Calculated properties

With r2SCAN, we obtain for trigonal Al₇Sr₂ [No. 164] an imaginary part of the interband dielectric function at 3 eV of 15 and an imaginary part of the interband dielectric function at 5 eV of 3.3.
Calculations on monoclinic Ga₃AsTe₃ [No. 8] with r²SCAN+rVV10 yield an imaginary part of the interband dielectric function at 0.5 eV of 0.41, an imaginary part of the interband dielectric function at 0.75 eV of 0.60, an imaginary part of the interband dielectric function at 1 eV of 1.1, an imaginary part of the interband dielectric function at 1.25 eV of 1.6, an imaginary part of the interband dielectric function at 1.5 eV of 1.9 and an imaginary part of the interband dielectric function at 2 eV of 4.4.
Calculations on Au2Bi [Fd-3m] with r2SCAN yield an imaginary part of the interband dielectric function at 3 eV of 30 and an imaginary part of the interband dielectric function at 5 eV of 5.9.
Calculations on orthorhombic Al₅Ag₇Ba [No. 44] with r2SCAN yield an imaginary part of the interband dielectric function at 3 eV of 10 and an imaginary part of the interband dielectric function at 5 eV of 4.7.
With r2SCAN, we obtain for Sc2HfCu4Ge4 [Immm] an imaginary part of the interband dielectric function at 3 eV of 18 and an imaginary part of the interband dielectric function at 5 eV of 11.
Calculations on SrMg5Ge3 [Cmcm] with r2SCAN yield an imaginary part of the interband dielectric function at 0.5 eV of 0.20, an imaginary part of the interband dielectric function at 0.75 eV of 0.70, an imaginary part of the interband dielectric function at 1 eV of 1.4, an imaginary part of the interband dielectric function at 1.25 eV of 5.5, an imaginary part of the interband dielectric function at 1.5 eV of 12 and an imaginary part of the interband dielectric function at 2 eV of 25.
With r2SCAN, we obtain for monoclinic Zn₅Cu₂Hf₄ [No. 10] an imaginary part of the interband dielectric function at 0.5 eV of 95, an imaginary part of the interband dielectric function at 0.75 eV of 66, an imaginary part of the interband dielectric function at 1 eV of 40, an imaginary part of the interband dielectric function at 1.25 eV of 28, an imaginary part of the interband dielectric function at 1.5 eV of 25 and an imaginary part of the interband dielectric function at 2 eV of 17.
Calculations on tetragonal Ru₄Zr₅Sc [No. 123] with r2SCAN yield an imaginary part of the interband dielectric function at 0.5 eV of 70, an imaginary part of the interband dielectric function at 0.75 eV of 47, an imaginary part of the interband dielectric function at 1 eV of 35, an imaginary part of the interband dielectric function at 1.25 eV of 29, an imaginary part of the interband dielectric function at 1.5 eV of 28 and an imaginary part of the interband dielectric function at 2 eV of 25.
With r2SCAN, we obtain for Y2Cu3ZnAl4 [P-4m2] an imaginary part of the interband dielectric function at 0.5 eV of 52, an imaginary part of the interband dielectric function at 0.75 eV of 34, an imaginary part of the interband dielectric function at 1 eV of 30, an imaginary part of the interband dielectric function at 1.25 eV of 23, an imaginary part of the interband dielectric function at 1.5 eV of 14 and an imaginary part of the interband dielectric function at 2 eV of 6.2.
With r2SCAN, we obtain for tetragonal GaIrRhHf [No. 119] an imaginary part of the interband dielectric function at 0.5 eV of 9.9, an imaginary part of the interband dielectric function at 0.75 eV of 10, an imaginary part of the interband dielectric function at 1 eV of 11, an imaginary part of the interband dielectric function at 1.25 eV of 12, an imaginary part of the interband dielectric function at 1.5 eV of 12 and an imaginary part of the interband dielectric function at 2 eV of 17.
Calculations on Sc2CoNiGa4 [Amm2] with r2SCAN yield an imaginary part of the interband dielectric function at 0.5 eV of 50, an imaginary part of the interband dielectric function at 0.75 eV of 29, an imaginary part of the interband dielectric function at 1 eV of 20, an imaginary part of the interband dielectric function at 1.25 eV of 23, an imaginary part of the interband dielectric function at 1.5 eV of 24 and an imaginary part of the interband dielectric function at 2 eV of 18.
With r2SCAN, we obtain for orthorhombic CuNb [No. 63] an imaginary part of the interband dielectric function at 0.5 eV of 90, an imaginary part of the interband dielectric function at 0.75 eV of 68, an imaginary part of the interband dielectric function at 1 eV of 43, an imaginary part of the interband dielectric function at 1.25 eV of 39, an imaginary part of the interband dielectric function at 1.5 eV of 34 and an imaginary part of the interband dielectric function at 2 eV of 22.